## GeMg₂Pb₃Se₈Sn₂ (space group C2/m)
HSE results
calculated band gap: 0.46 eV